compound & space group & method & volume per atom [Å3/atom] \\
\hline
NaInHfCl6 & P-31c & r²SCAN+rVV10 & 29.0 \\
FeNi$_2$InN & #123 & r2SCAN & 11.5 \\